Q³ α-cristobalite SiO2(101) surface (4.9 SiOH nm⁻²), band of the Si-O stretch of OH bonded to Si (mixed with the bend of OH bonded to Si; motion of the slab's own bonds; the lower in wavenumber of 2 such; one mode per cell) at the reacting site before the step Zr-O-H* + Hf(NMe2)4 → Zr-O-Hf(NMe2)3* + HNMe2 (earlier: ZrCl4 binds at O-H and loses Cl as HCl, then H2O replaces the grafted group's Cl with OH, releasing HCl (three times)), cell covering 1.6 square nanometres
functional: r²SCAN+rVV10
remark: such values missed their lab check in r2SCAN+rVV10
ω_harm: 931 1/cm